Simulation summary

Q: What does r2SCAN give for ZnV$_{2}$MoO$_{9}$ (P4/n, tetragonal)?
A: The optical dielectric constant is 4.52, the minimum optical vibrational frequency is 48 cm⁻¹, the highest zone-centre vibrational frequency including the LO shift is 1054 cm⁻¹, the largest principal refractive index is 2.24 and the maximum principal-axis Born charge Z* for V is 8.25 e.

Task: estimate the r2SCAN result for CaCl2 (Pa-3).
Answer: optical dielectric constant 2.86, lowest optical phonon frequency at Γ 17 cm⁻¹, highest zone-centre vibrational frequency including the LO shift 310 cm⁻¹ and wavenumber span over which the real part of the dielectric function ε$_{1}$ is negative, within 30 to 330 cm⁻¹ 113 cm⁻¹

Task: estimate the r2SCAN result for Pd3P2S8 (P-3m1).
Answer: optical dielectric constant 6.45

Task: estimate the r2SCAN result for perovskite NdScO$_{3}$.
Answer: optical dielectric constant 4.53, lowest optical phonon frequency at Γ 91 cm⁻¹, highest zone-centre vibrational frequency including the LO shift 669 cm⁻¹ and average polar-mode frequency ⟨ω⟩ 205 cm⁻¹